Simulation summary

Ni3NCl2I in Pm | TASK | density of states within about 0.2 eV of the Fermi level: 0.586 states/eV per atom | spin polarisation near the Fermi level: -35.07 % | largest spin moment on one atom: 1.281 μB
Mg3Zn4S5Se2 in R3m | PET-OMAD-S (machine-learned potential) | lowest optical phonon at the zone centre (negative if imaginary): 27.18 cm⁻¹ | mean lattice thermal conductivity at 300 K: 8.627 W/(m K) | lattice thermal conductivity across the c axis at 300 K: 9.942 W/(m K) | lattice thermal conductivity along the c axis at 300 K: 5.995 W/(m K) | mean lattice thermal conductivity at 300 K with a single isotope of each element: 9.040 W/(m K)